First-principles data

When V8Al4CN3 (#164) is calculated with r2SCAN meta-GGA, the states at the Fermi level is 0.56 per eV per atom.
When Sr3Zn4Si4 (#71) is calculated with r2SCAN meta-GGA, the permittivity at 633 nm (ε1) is 11 and the permittivity at 633 nm (ε2) is 12.
We ran r2SCAN + SOC on Li8CeS6 (#148) and found that its valence spin splitting is 0.00 meV, its valence spin splitting coefficient α is 0.00 eV Å, its conduction spin splitting is 0.00 meV and its conduction spin splitting coefficient α is 0.00 eV Å.
When Na4Al3Ge3O12Cl (P-43n) is calculated with r2SCAN meta-GGA, the mean Bader charge (Na) is 0.89 e, the mean Bader charge (Al) is 2.57 e, the mean Bader charge (Ge) is 2.51 e, the mean Bader charge (O) is -1.50 e and the mean Bader charge (Cl) is -0.88 e.